Simulation summary

When amorphous Ge21Se79 is calculated with r²SCAN (remark: a learned potential made the glass), the static dielectric constant is 7.214.
When a-SiCaZnZrOx (Si:Ca:Zn:Zr = 63:14:12:11) is calculated with r2SCAN+rVV10 (remark: a learned potential made the glass), the electronic dielectric constant is 2.64 and the static dielectric constant is 7.15.